Computed values

According to DFT-r2SCAN, an H atom (of a hydroxyl; nearest O at 0.983 and 1.76 Å; its O has In at 2.34 Å (which has 6 O), In at 2.37 Å (6 O), In at 2.38 Å (5 O), In at 2.48 Å (6 O)) at interstitial H (charge -1; as a hydroxyl; nearest metals In at 2.4 Å, In at 2.6 Å, In at 2.6 Å, In at 2.9 Å and In at 2.9 Å) in am-In2O3 (remark: such values missed their lab check, which had only other elements; a learned potential made the glass; it may ionize in a larger cell; metals trap two of the electrons, and in HSE06 such forms are almost never as stable as charge +1; includes a lasting rearrangement of the glass) has a NQCC C_Q for ²H of 0.234 MHz and a quadrupolar asymmetry of 0.01. At the LAK on r2SCAN geometries level, an H atom (of a hydroxyl; nearest O at 0.981 and 2.99 Å; its O has In at 2.16 Å (which has 5 O), In at 2.22 Å (5 O), Zn at 2.33 Å (5 O); H at 1.68 Å) at two interstitial H from a split H2 (charge 0; as one H on metal and a hydroxyl; the metals nearest to either H are Zn at 1.6 Å, In at 2.7 Å, In at 2.8 Å, Zn at 2.8 Å and In at 3.1 Å) in amorphous 2:1:2 indium-gallium-zinc oxide (remark: such values missed their lab check, which had only other elements; a learned potential made the glass) shows a NQCC C_Q for ²H of 0.254 MHz and a quadrupolar asymmetry of 0.04. At the DFT-r2SCAN level, an H atom (neighbours Ga at 1.70 Å (which has 2 O), In at 2.14 Å (5 O); nearest O at 2.39 and 2.70 Å) at an O vacancy holding one H (charge -1; as H on metal; the missing O was bonded to 3 In and 1 Ga; nearest metals Ga at 1.5 Å, In at 2.4 Å, In at 2.4 Å, In at 2.5 Å and Ga at 3.6 Å) in indium gallium oxide (amorphous, 1 In per 1 Ga) (remark: such values missed their lab check, which had only other elements; a learned potential made the glass; it may ionize in a larger cell; metals trap two of the electrons, and in HSE06 such forms are almost never as stable as charge +1) shows a NQCC C_Q for ²H of 0.055 MHz and a quadrupolar asymmetry of 0.11. At the DFT-r2SCAN level, an H atom (neighbours Ga at 1.55 Å (which has 3 O); nearest O at 2.49 and 2.55 Å) at an O vacancy holding one H (charge +1; as H on metal; the missing O was bonded to 1 In and 2 Ga; nearest metals Ga at 1.7 Å, In at 2.2 Å, Ga at 2.8 Å, Ga at 3.0 Å and Ga at 3.3 Å) in indium gallium oxide (amorphous, 1 In per 5 Ga) (remark: such values missed their lab check, which had only other elements; a learned potential made the glass; includes a lasting rearrangement of the glass) shows a NQCC C_Q for ²H of 0.076 MHz and a quadrupolar asymmetry of 0.07. At the DFT-r2SCAN level, an H atom (neighbours In at 1.88 Å (which has 4 O), In at 1.95 Å (5 O); nearest O at 2.62 and 2.66 Å) at an O vacancy holding one H (charge +1; as H on metal; the missing O was bonded to 3 In; nearest metals In at 2.1 Å, In at 2.2 Å, In at 2.5 Å, Zn at 3.1 Å and Zn at 3.1 Å) in indium zinc oxide (amorphous, 2 In per 1 Zn) (remark: such values missed their lab check, which had only other elements; a learned potential made the glass) shows a NQCC C_Q for ²H of 0.039 MHz and a quadrupolar asymmetry of 0.77. According to HSE06 on r2SCAN geometries, an H atom (of a hydroxyl; nearest O at 0.968 and 2.38 Å; its O has In at 2.21 Å (which has 5 O), In at 2.39 Å (5 O), In at 2.41 Å (5 O)) at interstitial H (charge -1; as a hydroxyl; nearest metals In at 2.6 Å, In at 2.7 Å, In at 2.7 Å, In at 2.7 Å and In at 2.7 Å) in amorphous In-Ga-Zn oxide (In:Ga:Zn = 4:1:1) (remark: such values missed their lab check, which had only other elements; a learned potential made the glass; the structure isn't a minimum in HSE06; it may ionize in a larger cell; metals trap two of the electrons, and in HSE06 such forms are almost never as stable as charge +1) has a NQCC C_Q for ²H of 0.292 MHz and a quadrupolar asymmetry of 0.02. According to DFT-r2SCAN, an H atom (neighbours In at 1.88 Å (which has 5 O), In at 1.94 Å (4 O); nearest O at 2.64 and 2.65 Å) at an O vacancy holding one H (charge +1; as H on metal; the missing O was bonded to 3 In; nearest metals In at 1.9 Å, In at 2.0 Å, In at 2.1 Å, Zn at 3.5 Å and In at 3.5 Å) in amorphous In-Zn oxide (In:Zn = 5:1) (remark: such values missed their lab check, which had only other elements; a learned potential made the glass) has a NQCC C_Q for ²H of 0.057 MHz and a quadrupolar asymmetry of 0.07. According to HSE06 on r2SCAN geometries, an H atom (neighbours Ga at 1.56 Å (which has 2 O); nearest O at 2.44 and 2.53 Å) at an O vacancy holding two H (charge 0; as two H on metals; the missing O was bonded to 1 In, 1 Ga and 2 Zn; nearest metals Ga at 1.6 Å, Zn at 1.9 Å, In at 2.5 Å, Zn at 2.7 Å and Zn at 3.4 Å) in amorphous 4:2:3 indium-gallium-zinc oxide (remark: such values missed their lab check, which had only other elements; a learned potential made the glass) has a NQCC C_Q for ²H of 0.079 MHz and a quadrupolar asymmetry of 0.09. According to DFT-r2SCAN, an H atom (neighbours In at 1.73 Å (which has 4 O); nearest O at 2.27 and 2.79 Å) at an O vacancy with one H 4.3 Å away (charge +1; as H on metal; the missing O was bonded to 3 Ga and 1 Zn; the metals nearest to the vacant site are Ga at 2.1 Å, Zn at 2.2 Å, Ga at 2.4 Å, Ga at 2.5 Å and Ga at 3.1 Å) in amorphous InGaZnO4 of low density (5.53 g/cm³) (remark: such values missed their lab check, which had only other elements; a learned potential made the glass; the structure isn't a minimum in HSE06) has a NQCC C_Q for ²H of 0.053 MHz and a quadrupolar asymmetry of 0.05. According to HSE06 on r2SCAN geometries, an H atom (neighbours In at 1.87 Å (which has 5 O), In at 2.08 Å (6 O); nearest O at 2.58 and 2.59 Å) at interstitial H (charge -1; as H on metal; nearest metals In at 1.9 Å, In at 2.1 Å, Zn at 2.7 Å, Zn at 2.9 Å and In at 3.1 Å) in amorphous 5:1:6 indium-gallium-zinc oxide (remark: such values missed their lab check, which had only other elements; a learned potential made the glass; usually not the lowest form at this charge) has a NQCC C_Q for ²H of 0.054 MHz and a quadrupolar asymmetry of 0.09. According to HSE06 on r2SCAN geometries, an H atom (neighbours Zn at 1.58 Å (which has 3 O), Zn at 1.80 Å (5 O); nearest O at 2.59 and 2.81 Å) at interstitial H (charge -1; as H on metal; nearest metals Zn at 1.6 Å, Zn at 1.8 Å, Ga at 3.1 Å, Ga at 3.2 Å and Zn at 3.3 Å) in amorphous Ga-Zn oxide (Ga:Zn = 1:1) (remark: such values missed their lab check, which had only other elements; a learned potential made the glass; usually not the lowest form at this charge) has a NQCC C_Q for ²H of 0.074 MHz and a quadrupolar asymmetry of 0.27. At the LAK on r2SCAN geometries level, an H atom (neighbours In at 1.73 Å (which has 4 O); nearest O at 2.43 and 2.69 Å) at an O vacancy holding two H (charge 0; as two H on metals; the missing O was bonded to 3 In; nearest metals In at 1.9 Å, In at 2.1 Å, In at 2.3 Å, In at 3.1 Å and Ga at 3.4 Å) in amorphous 2:1:1 indium-gallium-zinc oxide (remark: such values missed their lab check, which had only other elements; a learned potential made the glass) shows a NQCC C_Q for ²H of 0.060 MHz and a quadrupolar asymmetry of 0.05.